Computed values

Task: estimate the r2SCAN result for MnFe2Al3 [#123] (at 12 gigapascals) (remark: without LO-TO splitting).
Answer: highest-frequency Γ mode without LO–TO splitting 394 1/cm

Q: What does PET-MAD-S 1.6 (machine-learned potential) give for In5GaAs3PSb2 [P1] (-2.4% biaxial strain in the (010) plane) (remark: without LO-TO splitting)?
A: The highest-frequency Γ mode without LO–TO splitting is 311 1/cm.

Q: What does PBEsol give for CaMn2Sb2 [P21/m] (remark: without LO-TO splitting)?
A: The highest-frequency Γ mode without LO–TO splitting is 262 1/cm.

Task: estimate the HSE06 result for CaGa2S2Se2 [#66] (remark: without LO-TO splitting).
Answer: highest-frequency Γ mode without LO–TO splitting 386 1/cm